compound; symmetry; functional; remark; energy of mixing from V2O5 and Nb2O5 in the P21/m structure [meV/atom]
NbVO5; P21/m, monoclinic; LDA+U; doubtful: it includes the strain energy of another functional's geometry; 32.98